Calculated properties

LDA gives the polar Pca2₁ phase of ZrO<sub>2</sub> with 3.12 cat.% Ba and compensating vacancies on 1.56% of O sites (biaxially strained (+3%) (111) film, single Zr<sub>31</sub>BaO<sub>63</sub> SQS, coherent polarization reversal, O-crossing path through Pbcm (cation planes traversed)) (remark: the same calculation in r2SCAN+rVV10 missed its lab check; real films switch at far lower fields) a theoretical intrinsic coercivity from the steepest slope of the polarization-reversal path, forward of 16.8 MV/cm and an intrinsic coercive field for backward switching, from the steepest slope of the energy path of 15.2 MV/cm.